{"formula": "Ge on Se's site in free-standing monolayer 2H-MoSe2", "xc": "DFT-HSE06", "remark": "a lower bound, as the guest's own compounds aren't counted; not checked against measurements", "neutral dopant formation energy in Mo-rich conditions with diamond-structure Ge as the dopant reference [eV]": 1.85, "neutral dopant formation energy in Se-rich conditions with diamond-structure Ge as the dopant reference [eV]": 3.00}
{"formula": "Ge_Sn in free-standing monolayer 1T-SnSe2", "xc": "DFT-HSE06", "remark": "a lower bound, as the guest's own compounds aren't counted; not checked against measurements", "neutral dopant formation energy in Sn-rich conditions with diamond-structure Ge as the dopant reference [eV]": 0.90, "neutral dopant formation energy in Se-rich conditions with diamond-structure Ge as the dopant reference [eV]": -0.32}